{"formula": "encounter complex of RhH(CO)₃ and H₂S en route to the oxidative-addition product RhH₂(SH)(CO)₃ in the gas phase", "case": "multiplicity = 1", "xc": "ωB97X-D3(BJ)", "S-H distance (bond that the reaction breaks) [Å]": 1.34, "S-H Mayer bond order (bond that the reaction breaks)": 0.96, "Rh-S distance (bond that the reaction forms) [Å]": 2.50, "Rh-S Mayer bond order (bond that the reaction forms)": 0.47, "Rh-H distance (bond that the reaction forms) [Å]": 3.10, "Rh-H Mayer bond order (bond that the reaction forms)": 0.00}
{"formula": "RC for gas-phase oxidative addition of H₂S at Rh(Me-amd)(CO) (→ RhH(Me-amd)(SH)(CO))", "case": "singlet; Me-amd: N,N'-dimethylacetamidinate", "xc": "ωB97X-D3(BJ)", "S-H distance (bond that the reaction breaks) [Å]": 1.35, "S-H Mayer bond order (bond that the reaction breaks)": 0.94, "Rh-S distance (bond that the reaction forms) [Å]": 2.29, "Rh-S Mayer bond order (bond that the reaction forms)": 0.67, "Rh-H distance (bond that the reaction forms) [Å]": 2.98, "Rh-H Mayer bond order (bond that the reaction forms)": 0.00}